DFT results

Compound, System, Theory, Remark, Solution energy (taking up rutile SnO2 and giving off monoclinic ZrO2) [eV per Sn], Magnitude of the change on doping in the vacuum-level step [eV]
a free-standing (101) film of 6 cation layers cut from tetragonal (P42/nmc) ZrO2, "indexed on a 3.6 × 3.6 × 5.2 Å cell, bare, doped with 1 Sn for Zr per 45 Å² cell, dopants in the middle layers", r2SCAN+rVV10, not checked against measurements, 0.444, 0.02